DFT results

## rhombohedral RbV(SO4)2 in R-3
r²SCAN+U results
heat of formation: -1.98 eV/atom

## orthorhombic ScCoP in Pnma
r2SCAN meta-GGA results
heat of formation: -1.15 eV/atom

## orthorhombic PdPt6Sb2 in Immm
r2SCAN meta-GGA results
heat of formation: -0.14 eV/atom

## trigonal NaBaNpBr6 in P-31c
r²SCAN+U results
heat of formation: -2.08 eV/atom

## monoclinic CsZrBS4 in P2_1/m
r2SCAN meta-GGA results
heat of formation: -1.33 eV/atom

## Ta2Ru3Pd3 in Pmmm
r2SCAN meta-GGA results
heat of formation: -0.32 eV/atom

## monoclinic Pd8CuAs2 in Cm
r2SCAN meta-GGA results
heat of formation: -0.25 eV/atom

## hexagonal La5Bi3 in P6_3/mcm
r²SCAN+rVV10 results
heat of formation: -1.01 eV/atom

## trigonal Pd7Au2 in P-31m
r2SCAN meta-GGA results
heat of formation: -0.03 eV/atom

## rhombohedral Tl2ThU3O12 in R-3m
r2SCAN meta-GGA results
heat of formation: -2.97 eV/atom

## CaFeHf2N4 in Cmcm
r2SCAN meta-GGA results
heat of formation: -1.42 eV/atom

## monoclinic Ba4SbAsBr2 in P2/m
r²SCAN+rVV10 results
heat of formation: -1.83 eV/atom

## triclinic C17H14BrNO4 in P-1
r²SCAN+rVV10 results
heat of formation: -0.20 eV/atom

## orthorhombic Rb2BaMgBi2 in Pmc2_1
r²SCAN+rVV10 results
heat of formation: -0.75 eV/atom

## tetragonal NbPt6Ag in P4/mmm
r2SCAN meta-GGA results
heat of formation: -0.43 eV/atom

## tetragonal HfCr2Al5 in I4/mmm
r2SCAN meta-GGA results
heat of formation: -0.28 eV/atom

## orthorhombic La2Ir2Zn in Immm
r2SCAN meta-GGA results
heat of formation: -0.72 eV/atom

## hexagonal Mg2In in P-62m
r2SCAN meta-GGA results
heat of formation: -0.13 eV/atom

## monoclinic BaVMoO6 in C2
r²SCAN+U results
heat of formation: -2.51 eV/atom

## AgC3O4N in Pbca
r2SCAN meta-GGA results
heat of formation: -0.30 eV/atom

## cubic Pd3Zn in Pm-3m
r2SCAN meta-GGA results
heat of formation: -0.32 eV/atom

## ZrTi4Ir5 in P4/mmm
r2SCAN meta-GGA results
heat of formation: -0.94 eV/atom

## C2H14N2O16P4Sc2 in P2/c
r²SCAN+rVV10 results
heat of formation: -1.73 eV/atom

## tetragonal Pt5HgP in P4/mmm
r2SCAN meta-GGA results
heat of formation: -0.25 eV/atom